DFT results

1. nickel monosilicide (NiSi) (Pnma), Rh randomly substituted for Ni, Ni-site fraction 24%, overall site fraction 12.0/100: PBEsol (remark: a cell changed shape, which a film might not allow) density of states at the Fermi level 0.27 states/(eV atom)
2. indium zinc oxide (amorphous, 5 In per 1 Zn), O atom (bonded to 4 In; 3.55 Å from the defect) (the lower in coupling of 2 such) at interstitial H (charge -1; as H on metal; nearest metals In at 1.8 Å, Zn at 1.9 Å, In at 2.8 Å, Zn at 2.9 Å and In at 2.9 Å): LAK on r2SCAN geometries (remark: such values missed their lab check; a learned potential made the glass; usually not the lowest form at this charge) ¹⁷O quadrupole coupling C_Q (eQV_zz/h) 0.95 MHz